Computed values

Measurements on CuAl2O4 (Fd-3m) find a = 8.09 Å (H1_1 (spinel type), diffraction). With PBEsol, we obtain for copper aluminate spinel a lattice constant a of 8.079 Å.
With PBEsol, we obtain for Co2Ag2Cu3 (space group C2/m, No. 12) a lattice constant a of 8.552 Å, a lattice constant b of 3.524 Å, a lattice constant c of 5.946 Å, a density of 9.762 g/cm³, a mean distance to the nearest neighbour of 2.461 Å and a β of the conventional cell of 95.65 °.
With r²SCAN, we obtain for NiPtAgCuAl4 (space group Pmm2) a lattice constant a of 3.823 Å, a lattice constant b of 3.859 Å, a lattice constant c of 7.653 Å, a density of 7.841 g/cm³, a mean distance to the nearest neighbour of 2.551 Å and a mean distance from Pt to its 12 nearest neighbours of 2.662 Å.
Calculations on a Gd substitutional on Nb (GdNb) in Mg3Nb6O11 (space group P-3m1, No. 164) (1 in 12) with PBEsol yield a lattice constant a of 6.068 Å, a lattice constant c of 7.502 Å, a mean distance from the doped site to its 5 nearest neighbours of 2.239 Å and a change in volume per atom of 1.752 %.
Calculations on La2CuZn4Al3 (space group P-4m2, No. 115) with r²SCAN yield a lattice constant a of 4.344 Å and a lattice constant c of 10.37 Å.
With r²SCAN, we obtain for a C substitutional on S (CS) (3-fold site) in Chevrel-phase KMo6S8 (1 in 16) a lattice constant a of 9.459 Å, a lattice constant c of 11.48 Å, a mean distance from the doped site to its 3 nearest neighbours of 1.955 Å and a change in volume per atom of 0.514 %.
In the lab, Yb4As3 (I-43d) shows a = 8.789 Å. With r²SCAN, we obtain for Yb4As3 (space group I-43d, No. 220) a lattice constant a of 8.769 Å.
Calculations on a Ta substitutional on Y (TaY) in YCo2Ga2 (space group I4/mmm, No. 139) (1 in 5) with r²SCAN yield a lattice constant a of 3.985 Å, a lattice constant c of 9.666 Å, a mean distance from the doped site to its 16 nearest neighbours of 3.086 Å and a change in volume per atom of -3.307 %.